Computed values

diamond(001)-2×1 with the rest of the surface covered by H, reaction B(CH3)3(g) → B(CH3)2* + CH3* (dissociative adsorption) at the two atoms of one dimer (bare C and bare C), surface cell area 1.01 nm² | r2SCAN+rVV10 | transition-state Bader charge of the reacting B atom: 1.84 e